beta-silicon carbide, Al substituting for Si, 1/16 substitution by r2SCAN (remark: doubtful: it includes the strain energy of another functional's geometry) => substitution energy 1.7 eV
Ta<sub>6</sub>CN<sub>2</sub> [P312] by MACE-MPA-0 (machine-learned potential) => E<sub>form</sub> -0.8 eV/atom
Hg<sub>3</sub>Li(0001) surface [P6<sub>3</sub>/mmc], film 4.8 angstroms in thickness by SevenNet-0 (machine-learned potential) => γ<sub>surf</sub> 0.2 J m-2
SrSnS<sub>2</sub>(010) surface [P2<sub>1</sub>/c], film 5.8 angstroms in thickness by HSE06@PBE => computed E<sub>g</sub> (direct) 2.406 eV
zinc silicate phase II, Sb substituting for Si, 1/4 substitution by LDA (remark: doubtful: it includes the strain energy of another functional's geometry) => substitution energy 6.8 eV
Ti<sub>2</sub>N<sub>2</sub>O [Cmc2<sub>1</sub>] by HSE03 => computed energy band gap 3.0 eV
CuTe [Fm-3m], (110) surface, 5.7 Å film by PBEsol => DOS within ~0.2 eV of E<sub>F</sub> 0.744 states/eV per atom
ZrTiH2 [Pmmm], neutral Zr-on-Ti antisite, 32-atom cell, from the pure elements by PBEsol => formation enthalpy -0.1 eV
indium antimonide-I(110) surface, film 11.5 angstroms in thickness by MS2 => ionization potential 4.7 eV [experiment: ionisation energy = 4.84 eV (single crystal, (110) face, 1x1 surface)]
Te, (0001) film, about 14 Å thick, with Se for the outermost Te by PBE => work function φ 5.1 eV
Sb<sub>4</sub>SeTe<sub>5</sub>(010) surface [Cm], film 4.2 angstroms in thickness by PBEsol => electron affinity (EA) 3.6 eV
Sn2PbGeSi8 [Cm] by r2SCAN (remark: doubtful: it includes the strain energy of another functional's geometry) => E<sub>form</sub> 0.2 eV/atom
AlGaPAs [Cm] by PBEsol (remark: doubtful) => average high-frequency dielectric constant 10.36, direction-averaged n(0) 3.218
Al<sub>3</sub>As<sub>2</sub>Sb(11-20) surface [P3m1], film 6.2 angstroms in thickness by HSE06@PBE => computed energy band gap 0.7 eV
B2 MgAu [Pm-3m] by r2SCAN+D4 => computed energy band gap 0.0 eV
TiFeSb<sub>4</sub>(100) surface [I422], film 6.6 angstroms in thickness by PBE => γ<sub>surf</sub> 0.6 J m-2
Pb<sub>3</sub>C<sub>2</sub>Sn [C222<sub>1</sub>] by PBE => DOS within ~0.4 eV of E<sub>F</sub> 0.294 states/eV per atom
Nb<sub>3</sub>W(110) surface [Fm-3m], film 6.9 angstroms in thickness by PW91 (remark: doubtful: it includes the strain energy of another functional's geometry) => γ<sub>surf</sub> 2.4 J m-2
Ga<sub>2</sub>AlN<sub>2</sub>As [P3m1] by PBEsol => lattice parameter a 3.342 angstrom, length of lattice vector c 8.757 angstrom
MoAs (molybdenum monoarsenide) [P6<sub>3</sub>/mmc], W substituting for Mo (site 2 of 2), 1/16 substitution by r2SCAN => DOS within ~0.4 eV of E<sub>F</sub> 0.450 states/eV per atom
B20 cobalt monosilicide(001) surface, film 6.6 angstroms in thickness by PBEsol => work function φ 4.6 eV [experiment: CoSi (P213): work function = 4.87 eV (polycrystal)]
Sc<sub>2</sub>InAlN<sub>4</sub> [Pmmm] by r2SCANh => computed maximum gap around the Fermi energy 1.962 eV, computed HOMO-LUMO gap 1.962 eV
In<sub>2</sub>Al<sub>2</sub>AsPSb<sub>2</sub> [Pm] by revPBE+D3(BJ) => E<sub>form</sub> -0.1 eV/atom
Ga<sub>5</sub>As<sub>4</sub>Sb(010) surface [Cm], film 8.2 angstroms in thickness by HSE06@PBE => computed energy band gap 1.5 eV
Y<sub>2</sub>ScInN<sub>4</sub> [I-4m2], neutral Y-on-Sc antisite defect, calculated in a cell of 32 atoms by PBE0 => computed maximum gap around the Fermi energy 2.517 eV, computed HOMO-LUMO gap 2.517 eV
Pt (platinum) [Fm-3m], Cu on a lattice site, 1/27 substitution by LDA (remark: doubtful: it includes the strain energy of another functional's geometry) => substitution energy -0.4 eV
CrTiZrN<sub>3</sub>(010) surface [Imm2], film 8.8 angstroms in thickness by MACE-MPA-0 (machine-learned potential) => γ<sub>surf</sub> 1.2 J m-2
ScGe2SbS5 [P3m1] by LDA => atomic volume 20 Å3/atom
HfN (hafnium nitride) [P6<sub>3</sub>/mmc], (10-10) surface, film 5.4 angstroms in thickness by PBEsol => work function φ 3.9 eV [experiment: HfN (Fm-3m): work function = 3.7 eV]
Mg<sub>2</sub>Zn<sub>2</sub>S<sub>3</sub>Se [P3m1], P substituting for Se, 1/4 substitution by HSEsol (remark: doubtful: the k-mesh, or the interpolation on it, may be too coarse) => total spin magnetic moment of the cell 0.000 μ_B, largest on-site spin moment 0.000 μ_B
IrPdSi<sub>2</sub>(010) surface [Pmn2<sub>1</sub>], film 10.8 angstroms in thickness by r2SCAN+rVV10 => computed energy band gap 0.0 eV
ZnTlGaO<sub>4</sub> [R3m], neutral Tl-on-Ga antisite defect, 28 atoms per supercell, pure elements as reference by SevenNet-l3i5 (machine-learned potential) => formation enthalpy 3.5 eV